orthorhombic Hg<sub>2</sub>MgTe<sub>3</sub> in Cmc2<sub>1</sub>, No. 36, (1 0 0) face, film 6.9 angstroms in thickness; HISS; theoretical bandgap: 2.72 eV